Computed values

| compound | system | functional | remark | result |
|---|---|---|---|---|
| SiO₂ (amorphous, dried, strained exposed Si, 1.4 free OH/nm²) | reaction MoOCl4 → MoOCl4* (with its Mo=O added across a bond of the surface's Si, which opens), 1.45 nm² supercell, gas pressure 10 Pa | transition-state theory on r²SCAN+rVV10 | this method missed its lab check on sticking probabilities; one patch of a glass that a learned potential made; the slab has a lower form; with estimated vibrations | log10 of the prefactor of the reaction from the adsorbed state in s⁻¹ at 250 °C 13.0; log10 of the forward rate constant from the adsorbed state (s⁻¹) at 250 °C 7.7 |
| amorphous Al2O3 with 7.2 OH per nm² | reaction O-H* + MoO2Cl2 → O-MoO2Cl* + HCl at a full inhibitor layer of hexanethiol (bound by HexSH + OH* → C6H13S* + H2O; 4.5 per nm²), less one molecule per cell,, 1.11 nm² cell, gas at 10 Pa | transition-state theory on r²SCAN+rVV10 | not checked against measurements; from a constrained structure, not a true saddle; one patch of a glass that a learned potential made; the slab has a lower form; with estimated vibrations | log10 of the prefactor of the reaction from the adsorbed state in s⁻¹ at 400 °C 12.4; log10 of the forward rate constant from the adsorbed state (s⁻¹) at 400 °C 5.4 |
| clean (110) surface of tungsten | reaction Hf(NMe2)4 → Hf(NMe2)3* + NMe2* (Hf(NMe2)4 = tetrakis(dimethylamido)hafnium) at a full inhibitor layer of isopropanol (bound by iPrOH → C3H7O* + ½ H2; 4.0 per nm²), 1.48 nm² supercell, gas pressure 10 Pa | transition-state theory on r²SCAN+rVV10 | not checked against measurements; from a constrained structure, not a true saddle; with estimated vibrations | log10 of the prefactor of the reaction from the adsorbed state in s⁻¹ at 250 °C 8.2; log10 of the forward rate constant from the adsorbed state (s⁻¹) at 250 °C -13.9 |
| bare Mo(110) | reaction [C4H9S]* + SiH3(NiPr2) → NiPr2* + [C4H9S]SiH3 (SiH3(NiPr2) = (diisopropylamino)silane) at a full inhibitor layer of butanethiol (bound by BuSH → C4H9S* + ½ H2; 5.9 per nm²), 1.54 nm² cell, gas at 10 Pa | transition-state theory on r²SCAN+rVV10 | not checked against measurements; from a constrained structure, not a true saddle; with estimated vibrations | log10 of the prefactor of the reaction from the adsorbed state in s⁻¹ at 250 °C 12.0; log10 of the forward rate constant from the adsorbed state (s⁻¹) at 250 °C -58.9 |
| a-Si₃N₄ with an areal density of 4.3 per nm² for NH₂ and 4.3 per nm² for NH | reaction [C7H5O2]* + HfCl4 → Cl* + [C7H5O2]HfCl3 at a full inhibitor layer of benzoic acid (bound by PhCOOH + NH2* → C7H5O2* + NH3; 4.3 per nm²), less one molecule per cell,, 1.16 nm² supercell, gas pressure 10 Pa | transition-state theory on r²SCAN+rVV10 | not checked against measurements; its edge-sharing tetrahedra may be unusually reactive; one patch of a glass that a learned potential made; the slab has a lower form; with estimated vibrations | log10 of the prefactor of the reaction from the adsorbed state in s⁻¹ at 250 °C 10.8; log10 of the forward rate constant from the adsorbed state (s⁻¹) at 250 °C -6.9 |
| clean (0001) surface of ruthenium | reaction Ru(C6H6)(chd) → C12H13Ru* + H* (by C-H scission; Ru(C6H6)(chd) = (benzene)(1,3-cyclohexadiene)ruthenium) at a full inhibitor layer of butanethiol (bound by BuSH → C4H9S* + ½ H2; 5.7 per nm²), 1.57 nm² supercell, gas pressure 10 Pa | transition-state theory on r²SCAN+rVV10 | not checked against measurements; a surface atom is drawn up, over an unknown barrier; from a constrained structure, not a true saddle; with estimated vibrations | log10 of the prefactor of the reaction from the adsorbed state in s⁻¹ at 250 °C 12.9; log10 of the forward rate constant from the adsorbed state (s⁻¹) at 250 °C -56.0 |
| amorphous HfO₂ with 6.7 OH per 100 Å² of surface | reaction Ru(tmm)(CO)3 → Ru(tmm)(CO)2* + CO (Ru(tmm)(CO)3 = tricarbonyl(trimethylenemethane)ruthenium) at a full inhibitor layer of acetylacetone (enol) (bound by Hacac + OH* → C5H7O2* + H2O; 3.3 per nm²), 1.19 nm² supercell, gas pressure 10 Pa | transition-state theory on r²SCAN+rVV10 | not checked against measurements; from a constrained structure, not a true saddle; one patch of a glass that a learned potential made; with estimated vibrations | log10 of the prefactor of the reaction from the adsorbed state in s⁻¹ at 250 °C 13.2; log10 of the forward rate constant from the adsorbed state (s⁻¹) at 250 °C -26.6 |
| amorphous Ta2O5 with 4.7 OH per nm² | reaction Ru(C6H6)(chd) → Ru(C6H6)* + chd (Ru(C6H6)(chd) = (benzene)(1,3-cyclohexadiene)ruthenium), 1.27 nm² cell, gas at 10 Pa | transition-state theory on r²SCAN+rVV10 | this method missed its lab check on sticking probabilities; a lower path may exist; one patch of a glass that a learned potential made; the saddle may be that of another motion; the slab has a lower form; with estimated vibrations | log10 of the prefactor of the reaction from the adsorbed state in s⁻¹ at 250 °C 12.5; log10 of the forward rate constant from the adsorbed state (s⁻¹) at 250 °C -10.5 |
| bare Cu(111) | reaction OctPO3H2 → C8H18O3P* + H* (by C-H scission; OctPO3H2 = octylphosphonic acid), 1.48 nm² cell, gas at 10 Pa | transition-state theory on r²SCAN+rVV10 | this method missed its lab check on sticking probabilities; crowded by its periodic images; with estimated vibrations | log10 of the prefactor of the reaction from the adsorbed state in s⁻¹ at 250 °C 13.4; log10 of the forward rate constant from the adsorbed state (s⁻¹) at 250 °C -0.6 |
| hydroxylated m-ZrO₂(-111) surface (4.5 bridging OH/nm²) | reaction O-H* + Hf(MeCp)2Me(OMe) → O-Hf(MeCp)2(OMe)* + CH4 (Hf(MeCp)2Me(OMe) = methoxo(methyl)bis(methylcyclopentadienyl)hafnium), 1.33 nm² supercell, gas pressure 10 Pa | transition-state theory on r²SCAN+rVV10 | this method missed its lab check on sticking probabilities; includes a rearrangement of the surface; other bonds change too; with estimated vibrations | log10 of the prefactor of the reaction from the adsorbed state in s⁻¹ at 250 °C 13.5; log10 of the forward rate constant from the adsorbed state (s⁻¹) at 250 °C 7.9 |
| pristine TiN(100) | reaction [C6H5N]H* + Ru(EtCp)(dmpd) → [C6H5N]Ru(EtCp)* + Hdmpd (Ru(EtCp)(dmpd) = (2,4-dimethylpentadienyl)(ethylcyclopentadienyl)ruthenium) at a full inhibitor layer of aniline (bound by aniline → C6H6N* + ½ H2; 4.5 per nm²), less one molecule per cell,, 1.78 nm² supercell, gas pressure 10 Pa | transition-state theory on r²SCAN+rVV10 | not checked against measurements; from a constrained structure, not a true saddle; its electronic state is in doubt; with estimated vibrations | log10 of the prefactor of the reaction from the adsorbed state in s⁻¹ at 250 °C 13.6; log10 of the forward rate constant from the adsorbed state (s⁻¹) at 250 °C -32.9 |
| amorphous TiO₂ with 4.1 OH per 100 Å² of surface | reaction Ru(tmm)(CO)3 → Ru(tmm)(CO)2* + CO (Ru(tmm)(CO)3 = tricarbonyl(trimethylenemethane)ruthenium) at a full inhibitor layer of ethanol (bound by EtOH + OH* → C2H5O* + H2O; 4.1 per nm²), 1.46 nm² supercell, gas pressure 10 Pa | transition-state theory on r²SCAN+rVV10 | not checked against measurements; one patch of a glass that a learned potential made; with estimated vibrations | log10 of the prefactor of the reaction from the adsorbed state in s⁻¹ at 250 °C 12.7; log10 of the forward rate constant from the adsorbed state (s⁻¹) at 250 °C -6.6 |